{"compound": "monoclinic CsScSnSe4", "space_group": "Pm", "method": "r2SCAN+rVV10", "volume per atom [Å3/atom]": 32.4}
{"compound": "orthorhombic La2UO6", "space_group": "Immm", "method": "r2SCAN", "net magnetization [μ_B/atom]": 0.00}